Simulation summary

crystal  symmetry  system  functional  remark  calculated band gap [eV]
trigonal AlMo2WN4  P3m1, no. 156  (11-20) facet, 7.4 Å film  HSE06  doubtful: a missing or small moment may come from starting with too little spin, or none  0.0
tetragonal CoMn2Cr  P4/mmm, no. 123  -  PBEsol+SOC  doubtful  0.0
tetragonal In3PtSc4  P4/mmm, no. 123  (110) facet, 11.4 Å film  HSE06  -  0.0
monoclinic ordered ZnS0.2Se0.4Te0.4  Cm, no. 8  -  optB88-vdW  -  1.0